compound & case & functional & remark & result \\
\hline
organosilicate glass (SiCOH) with CH3/Si = 1/3 (Si$_{30}$C$_{10}$O$_{55}$H$_{30}$ model) & reaction Si-O + H2O → Si-OH + H-O of one molecule with one Si-O bond, pre-reaction complex at a representative 1.6 Å Si–O bond, attacked Si coordinated by 4 O, leaving O by 2 Si at 164° to that bond & r2SCAN+rVV10 & the glass is a bond-switching model & distance from the attacked Si to the leaving O 1.60 Å; distance from the attacked Si to the molecule's O 3.83 Å; distance from the molecule's O to the transferred H 0.97 Å; distance from the leaving O to the transferred H 3.61 Å \\
vitreous SiO$_{2}$ & reaction Si-O + HF → Si-F + H-O of one molecule with one Si-O bond, in the final state of the reaction at Si in 4-fold O coordination, cleaving a typical 1.63 Å bond to O that linked 2 Si at an angle of 126° & r2SCAN+rVV10 & a learned potential made the glass & distance from the attacked Si to the leaving O 3.35 Å; distance from the attacked Si to the molecule's F 1.61 Å; distance from the molecule's F to the transferred H 1.78 Å; distance from the leaving O to the transferred H 0.96 Å \\